DFT results

Within DFT-r2SCAN, Zn on Ga's site next to interstitial Be in wurtzite GaN in P63mc (charge +1, Cs symmetry, local vibrational mode: the 3rd highest of 7, in a phonon gap) (remark: its lab check passed, but had no case like this) is found to have a harmonic vibrational frequency of 515 cm⁻¹.
Within PBE0-D3(BJ)/SMD//B3LYP-D4, the aqueous cleavage of the Si-O bond of Si(OSi(OH)3)F2-OSi(OH)3 (a cluster model of SiO2) by HF2⁻ (3 further explicit waters, etchant at 1 mol/L, associative path) (remark: this method missed its lab check) is found to have a free energy of the pre-reaction complex with respect to the isolated reactants at 25 °C of -14.4 kJ/mol, a ΔG_TS1 relative to the sum of the isolated reactants (Si–F bond making, T = 25 °C) of 14.3 kJ/mol, a ΔG(INT1, adduct) at 25 °C relative to separated reactants of -5.7 kJ/mol, a ΔG(separated reactants → TS2) for Si–F bond formation with transfer of H at 25 °C of 22.6 kJ/mol, a Gibbs energy ΔG of the 2nd intermediate (addition complex) relative to the infinitely separated reactants at 25 °C of 2.8 kJ/mol and an Int3 adduct free energy vs. free reactants (25 °C) of -5.1 kJ/mol.
the surface step Ni(CH2CHCH2)2* + H* → Ni(CH2CHCH2)* + CH3CHCH2* on the Si-terminated NiSi2(111) surface carrying 7.8 preadsorbed H per nm² (slab cell with a surface area of 1.15 nm²) was studied in rev-vdW-DF2 (remark: this method missed its lab check on clean surfaces' barriers; the layer rearranges into a higher form than its reference, and a lower one may exist; the barrier may be too low, as DFT didn't follow the whole path; DFT didn't follow the whole path), where its activation energy relative to the separately adsorbed reactants equals 0.38 eV.
A C atom (in C4H10AlO; bonded to 3 H and Al) of the adsorbed product of the step AlMe2(OiPr) → AlMe(OiPr)* + Me* on clean (111) surface of aluminum (at a coverage of 0.91/nm²) was studied in RPBE ΔSCF on r2SCAN+rVV10 geometries (remark: its lab check passed, but had no case like this; the product may have lower forms; the hole is probably overscreened in this small cell), where its C 1s core-level binding energy relative to E_F (calibrated against one experimental peak) equals 284.02 eV.